{"formula": "Ba2 Ga1 O6 Ta1", "sg": "Fm3̄m", "xc": "r2SCAN", "high-frequency dielectric constant": 4.49, "lowest zone-center optical phonon frequency [cm-1]": 132, "maximum zone-center phonon frequency with LO-TO splitting [cm-1]": 789, "average polar-mode frequency ⟨ω⟩ [cm-1]": 218}
{"formula": "Al1 Cs2 Na1 Sb2", "sg": "Ibam", "xc": "r2SCAN", "high-frequency dielectric constant": 6.53, "lowest zone-center optical phonon frequency [cm-1]": 46, "maximum zone-center phonon frequency with LO-TO splitting [cm-1]": 280}
{"formula": "Al2 F12 Li1 Na5", "sg": "R3", "xc": "r2SCAN", "high-frequency dielectric constant": 1.85, "minimum optical vibrational frequency [cm-1]": 65, "maximum zone-center phonon frequency with LO-TO splitting [cm-1]": 688, "Pekar factor 1/ε_∞ − 1/ε_0": 0.423}
{"formula": "natisite-type Na₂TiGeO₅", "xc": "r2SCAN", "high-frequency dielectric constant": 3.16, "minimum optical vibrational frequency [cm-1]": 47, "maximum zone-center phonon frequency with LO-TO splitting [cm-1]": 927, "Pekar factor 1/ε_∞ − 1/ε_0": 0.223}
{"formula": "O3 Sr1 Zr1", "sg": "Pnma", "xc": "r2SCAN", "high-frequency dielectric constant": 4.25, "lowest zone-center optical phonon frequency [cm-1]": 95, "maximum zone-center phonon frequency with LO-TO splitting [cm-1]": 787, "average polar-mode frequency ⟨ω⟩ [cm-1]": 165}
{"formula": "SrGa2ThO6", "sg": "R3", "xc": "r2SCAN", "high-frequency dielectric constant": 4.42, "lowest zone-center optical phonon frequency [cm-1]": -72, "maximum zone-center phonon frequency with LO-TO splitting [cm-1]": 728}
{"formula": "Sr2ZrTiO6", "sg": "P21/c", "xc": "r2SCAN", "high-frequency dielectric constant": 4.84, "lowest zone-center optical phonon frequency [cm-1]": 65, "maximum zone-center phonon frequency with LO-TO splitting [cm-1]": 814, "average polar-mode frequency ⟨ω⟩ [cm-1]": 142}
{"formula": "Nb1 O5 V1", "sg": "P4", "xc": "r2SCAN", "high-frequency dielectric constant": 5.05, "lowest zone-center optical phonon frequency [cm-1]": 68, "maximum zone-center phonon frequency with LO-TO splitting [cm-1]": 1014, "average polar-mode frequency ⟨ω⟩ [cm-1]": 228}
{"formula": "CaFe2O4-type BaLa₂O₄", "xc": "r2SCAN", "high-frequency dielectric constant": 4.22, "lowest zone-center optical phonon frequency [cm-1]": 44, "maximum zone-center phonon frequency with LO-TO splitting [cm-1]": 549, "average polar-mode frequency ⟨ω⟩ [cm-1]": 112}
{"formula": "TiO2", "sg": "Pmmn", "expt.": "TiO2 (rutile, P42/mnm): electronic permittivity = 7.3 (square of refractive index)", "xc": "r2SCAN", "high-frequency dielectric constant": 5.44}
{"formula": "Cl2 Mg1 O4", "sg": "P1̄", "xc": "r2SCAN", "high-frequency dielectric constant": 2.93}
{"formula": "Ca1 O4 Sr1", "sg": "P2/c", "xc": "HSE06", "high-frequency dielectric constant": 2.88, "lowest zone-center optical phonon frequency [cm-1]": 99, "maximum zone-center phonon frequency with LO-TO splitting [cm-1]": 951}